Simulation summary

Task: estimate the DFT (r2SCAN) result for CrFeP (space group Pnma).
Answer: bulk modulus 183 GPa

Q: What does DFT (r2SCAN) give for L12 Fe$_{3}$Ge?
A: The bulk modulus is 170 GPa.

Task: estimate the DFT (r2SCAN) result for hexagonal MgZrS$_{2}$ (space group P6$_{3}$/mmc, no. 194) (spin-restricted).
Answer: bulk modulus 108 GPa

Q: What does r²SCAN+rVV10 give for trigonal PbHg$_{2}$Cl$_{6}$ (space group P$\bar{3}$1m, no. 162)?
A: The bulk modulus is 39 GPa.

Task: estimate the DFT (r2SCAN) result for HfAg2Cd (space group Fm-3m).
Answer: bulk modulus 119 GPa

Q: What does DFT (r2SCAN) give for cubic RuCuZn$_{2}$ (space group Fm$\bar{3}$m, no. 225)?
A: The bulk modulus is 173 GPa.

Q: What does DFT (r2SCAN) give for orthorhombic ScV$_{2}$B$_{4}$ (space group Immm, no. 71)?
A: The bulk modulus is 242 GPa.

Q: What does DFT (r2SCAN) give for tetragonal Zr$_{6}$RuPd$_{2}$ (space group I4/mcm, no. 140)?
A: The bulk modulus is 129 GPa.

Q: What does r²SCAN+rVV10 give for Rb2PbCr2O8 (space group R-3m)?
A: The bulk modulus is 49 GPa.

Q: What does DFT (r2SCAN) give for tetragonal Ti$_{4}$VOs$_{2}$Cu (space group P4/mmm, no. 123) (spin-restricted)?
A: The bulk modulus is 200 GPa.

Task: estimate the DFT (r2SCAN) result for monoclinic Li$_{4}$Mo$_{3}$O$_{11}$ (space group C2, no. 5) (spin-restricted).
Answer: bulk modulus 17 GPa

Task: estimate the DFT (r2SCAN) result for hexagonal ScMnSi (space group P$\bar{6}$2m, no. 189) (spin-restricted).
Answer: bulk modulus 149 GPa